Computed values

Task: estimate the r²SCAN result for ilmenite-type CuVO3 (R-3).
Answer: formation energy -1.96 eV per atom

Q: What does PET-MAD-S 1.6 (machine-learned potential) give for a neutral phosphorus-on-sulfur antisite defect (P_{S}) (site 1 of 2) in La6SiP2S3 (C2/m) (pure-element reservoirs, 36-atom supercell)?
A: The formation energy is 1.57 eV.

Q: What does r²SCAN give for Zr2VCu3 (R-3m)?
A: The transverse speed of sound in a polycrystal is 2.431 km/s and the elastic Debye temperature is 324.3 K.

Q: What does HSE12 give for the (10-10) surface of AgF (P63/mmc) (t_film = 5.3 Å) (remark: doubtful: the cell's symmetry or starting geometry may have kept it from a lower structure)?
A: The theoretical band gap is 1.90 eV.
As measured, bulk AgF (phase not stated) has a band gap of 2.8 eV (single crystal, indirect).

Task: estimate the r²SCAN result for AgCu2AsSe3S (Cm).
Answer: theoretical band gap 0.00 eV

Task: estimate the r²SCAN result for a neutral fluorine interstitial (F_{i}) in Hf2ZrGeO8 (I-42m) (cell size N_atoms = 24).
Answer: net spin moment of the cell 1 μB and largest spin moment on one atom 0.207 μB

Task: estimate the PET-OMat-S (machine-learned potential) result for Ca6ZnAl (I4/mmm).
Answer: elastic constant C44 18.15 GPa, Poisson's ratio (Hill average) 0.217, longitudinal speed of sound in a polycrystal 4.530 km/s, transverse speed of sound in a polycrystal 2.723 km/s and elastic Debye temperature 277.4 K

Q: What does rVV10 give for the (11-20) surface of Mg2Pb3S3Se2 (R3m) (t_film = 8.1 Å) (remark: doubtful: the cells may differ in a second way, such as a distortion that only some of them made, so their differences needn't come from the stated change)?
A: The electron affinity is 3.46 eV.